Crystal	Method	Remark	Result
reaction of adsorbed cyclo[C(CHCH)CCCHCH] with adsorbed O to adsorbed cyclo[C(CHC)CCCHCH] and OH on Ru(10-15)	harmonic transition-state theory on rev-vdW-DF2	this method missed its lab check on barriers	log10 of the forward rate coefficient in s⁻¹ per surface site at 200 °C, for unit coverages of the reactants -0.5; log10 of the forward rate coefficient in s⁻¹ per surface site at 300 °C, for unit coverages of the reactants 1.9; log10 of the forward rate coefficient in s⁻¹ per surface site at 400 °C, for unit coverages of the reactants 3.6; log10 of the backward rate constant in site⁻¹ s⁻¹ at 300 °C and unit coverages 2.7
reaction NiCp(NO)* → Ni(cyclo[CCHCHCHCH])(NO)* + H* on Al/Ni-terminated NiAl(110)	harmonic transition-state theory on r2SCAN+rVV10//rev-vdW-DF2	the same calculation in rev-vdW-DF2 missed its lab check on barriers	lg(k_fwd/s⁻¹) at 200 °C -1.8; lg(k_fwd/s⁻¹) at 300 °C 0.7; lg(k_fwd/s⁻¹) at 400 °C 2.5; log10 of the backward rate constant in site⁻¹ s⁻¹ at 300 °C and unit coverages 5.7; log10 of the reaction probability per gas-surface collision at 300 °C 0.0
the reaction CHCOH* → CCOH* + H* on Cu(111)	harmonic transition-state theory on optB88-vdW//rev-vdW-DF2	the same calculation in rev-vdW-DF2 missed its lab check on barriers	lg(k_fwd/s⁻¹) at 200 °C -4.3; lg(k_fwd/s⁻¹) at 300 °C -1.1; lg(k_fwd/s⁻¹) at 400 °C 1.1; log10 of the backward rate constant in site⁻¹ s⁻¹ at 300 °C and unit coverages 4.7; log10 of the reaction probability per gas-surface collision at 300 °C -3.2
dissociation of adsorbed SiH2N(CH3)2 into adsorbed SiHN(CH3)2 and H on the Co/Si-terminated CoSi(100) surface	harmonic transition-state theory on RPBE//rev-vdW-DF2	-	lg(k_fwd/s⁻¹) at 200 °C 10.4; lg(k_fwd/s⁻¹) at 300 °C 11.0; lg(k_fwd/s⁻¹) at 400 °C 11.4; log10 of the backward rate constant in site⁻¹ s⁻¹ at 300 °C and unit coverages 12.9